Task: estimate the r2SCAN with HSE06 band edges result for arsenic on the aluminum site (AsAl) in ordered Ga0.25Al0.75As [P-43m].
Answer: zero-phonon line energy E_ZPL for capture of a hole by the defect with charge 0 1.07 eV, Franck-Condon shift dFC for capture of a hole by a center of charge 0 0.12 eV, vertical emission energy for radiative hole capture by the 0 state 0.96 eV and full width at half maximum of the emission band at room temperature for hole capture at charge 0 0.18 eV

Q: What does r²SCAN give for the Mo2MnB2(110) surface [P4/mbm] (outermost layer a half-occupied layer of B, subsurface Mo)?
A: The work function Φ is 4.66 eV.